With r2SCAN+rVV10, harmonic, we obtain for ScTlSe$_{2}$ (No. 164) (element: Tl) a r2SCAN+vdW frequency of the lowest optical mode at Γ (imaginary modes shown as negative) of 41 cm-1, a highest optical phonon frequency at the Gamma point calculated with r2SCAN without LO/TO splitting of 273 cm-1, a r2SCAN minimum phonon frequency ω$_{min}$ over cell-doubling modes (< 0 if imaginary) of 26 cm-1, a phonon ω$_{min}$ (r2SCAN, negative if imaginary, else 0) of 0 cm-1, a r²SCAN maximum phonon frequency ω$_{max}$ of 301 cm-1 and a phonon DOS centroid (r2SCAN) of 122 cm-1.
Calculations on BiSrCs (No. 129) (element: Cs) with r2SCAN+rVV10, harmonic yield a r2SCAN+vdW frequency of the lowest optical mode at Γ (imaginary modes shown as negative) of 33 cm-1, a highest optical phonon frequency at the Gamma point calculated with r2SCAN without LO/TO splitting of 131 cm-1, a r2SCAN minimum phonon frequency ω$_{min}$ over cell-doubling modes (< 0 if imaginary) of 12 cm-1, a phonon ω$_{min}$ (r2SCAN, negative if imaginary, else 0) of 0 cm-1, a r²SCAN maximum phonon frequency ω$_{max}$ of 147 cm-1 and a phonon DOS centroid (r2SCAN) of 68 cm-1.
With r2SCAN+rVV10, harmonic, we obtain for ScTlS$_{2}$ (No. 194) (element: Tl) a r2SCAN+vdW frequency of the lowest optical mode at Γ (imaginary modes shown as negative) of 35 cm-1, a highest optical phonon frequency at the Gamma point calculated with r2SCAN without LO/TO splitting of 373 cm-1, a r2SCAN minimum phonon frequency ω$_{min}$ over cell-doubling modes (< 0 if imaginary) of 24 cm-1, a phonon ω$_{min}$ (r2SCAN, negative if imaginary, else 0) of 0 cm-1, a r²SCAN maximum phonon frequency ω$_{max}$ of 373 cm-1 and a phonon DOS centroid (r2SCAN) of 174 cm-1.